Computed values

- amorphous In-Ga-Zn oxide (In:Ga:Zn = 1:2:1), O atom (bonded to 2 Ga and 1 Zn at 1.83 to 1.94 Å), defect-free, quenched sample 6: HSE06 on r2SCAN geometries (remark: such values missed their lab check; a learned potential made the glass) electric quadrupole coupling constant C_Q of the O-17 nucleus 4.22 MHz